PBEsol on r²SCAN+rVV10 geometries run on slab model of the orthorhombic Pca21 HfO2 (100) surface (free-standing, 6 cation layers), polar axis c, 1×2 cell, bare, doped with 1 Ti for Hf per 51 Å² cell, dopants in the outermost cation layer (remark: the same calculation in r2SCAN+rVV10 missed its lab check; the doped film is only metastable with the dopants in the middle) finished: segregation energy from the film's middle (negative if favorable) = -0.916 eV per Ti
PBEsol on r²SCAN+rVV10 geometries run on slab model of the orthorhombic Pca21 ZrO2 (001) surface (free-standing, 6 cation layers), polar c direction, each 53 Å² 1×2 cell carrying 2 OH⁻ on its positive polar surface and as many H⁺ on its negative one, with 1 Ti in place of Zr in the outermost cation plane on the negative side (remark: the same calculation in r2SCAN+rVV10 missed its lab check) finished: segregation energy from the film's middle (negative if favorable) = -0.579 eV per Ti